DFT results

A (1 2 1)-oriented surface of Sn2CdBeAs4 (I-4, #82) (top layer Sn, then As and, on the other side, top layer As, then Sn) was studied in r²SCAN+rVV10, where its mean surface energy equals 0.77 J/m² and its mean tensile surface stress averaged over directions equals 0.5 N/m.
Within r2SCAN, a (0 1 0)-oriented surface of Na2Al2Si3O10·2H2O (Fdd2, #43) (top layer H, then AlO) is found to have a filled surface states above valence top of 0.66 eV and a tensile surface stress averaged over directions of -0.4 N/m.
A (1 0 1)-oriented surface of NiCrCaAs2 (I-4m2, #119) (top layer As, then Cr) was studied in r2SCAN, where its work function equals 4.49 eV.
Within r2SCAN, the (101) surface of LaCo2Ge2 (I4/mmm) (ending in Ge over Co) is found to have a tensile surface stress averaged over directions of 0.8 N/m.
Within r2SCAN, a (0 0 1)-oriented surface of Fe7Si (I4/mmm, #139) (top layer 2 Fe, then 2 Fe and 2 Fe) is found to have a work function of 3.73 eV.
Within r2SCAN, a (0001)-oriented surface of Al2Cr3TiC2 (P3m1, #156) (top layer Al, then Cr and C) is found to have a work function of 4.36 eV.
Within r²SCAN+rVV10, the (001) surface of In2BiAs (I-42d) (ending in half a plane of In over BiAs) is found to have an outer atoms move out from slab middle (In) of -1.34 Å.
Dilute-limit Ir incorporation in fcc palladium was studied in r2SCAN (remark: it replaces Pd), where its heat of solution from its element equals 0.51 eV, its heat of solution at saturation equals 0.51 eV, its change of volume equals -0.8 Å³ per solute atom and its solute moment equals 1.3 μB.